{"compound": "K4GaI5", "space_group": "I4", "method": "hybrid DFT (HSE06)", "effective mass of electrons [m₀]": 0.53}